{"compound": "BN", "space_group": "F-43m", "system": "As on N's site, charge +2", "method": "hybrid DFT (HSE06)", "remark": "rough, as its electronic state depends on the k-points", "As–B distance to the 3 nearest B neighbors [Å]": 1.82, "As–B distance (4th nearest B atom) [Å]": 2.07}
{"compound": "zinc-blende BP", "system": "As_i, charge state -1", "method": "DFT (PBEsol)", "remark": "from a small supercell, whose images affect the defect strongly", "nearest-neighbor As–B distance [Å]": 1.95, "k_stretch(As–B) for the nearest B [eV/Å²]": 14.7, "interatomic distance r_As–B (2nd nearest B) [Å]": 1.99, "radial As–B force constant k_r (2nd closest neighbouring B atom) [eV/Å²]": 11.8, "nearest-neighbor As–P distance [Å]": 2.09, "k_stretch(As–P) for the nearest P [eV/Å²]": 20.6}